Computed values

1. amorphous SiO2 with 4.1 OH per nm², etch step (*O)3Si(OH) + H2O(g) + H2O(g) → (*O)2Si(OH)2 + *OH + H2O(g) (H2O breaking the Si-O back bond, with a second H2O as the proton's relay), at the Si that starts bonded to O at 1.60, O at 1.63, O at 1.64 and O at 1.64 Å, whose 1.64 Å bond breaks, 1.45 nm² cell: r2SCAN+rVV10 (remark: one patch of a glass that a learned potential made; one site of one small amorphous model; the surface is metastable, as it has a lower form) highest occupied level of the slab relative to the vacuum level before reaction -8.14 eV, E_LUMO − E_vac of the slab before reaction -1.93 eV, dipole change Δμ per cell along the outward surface normal (TS minus starting surface) 0.24 e Å
2. monoclinic HfO₂, H–C complex (Hᵢ–C_O), on the O site with 4 Hf neighbours at a mean 2.20 Å, net spin 1 μB at charge -2 and 0 μB at charge -3: DFT (r2SCAN) (remark: one charge is never the lowest (negative U); the pair isn't bound at some charges) configuration coordinate displacement ΔQ for the -2/-3 transition 2.42 amu^½ Å, peak atomic displacement for the -2/-3 charge-state pair 0.10 Å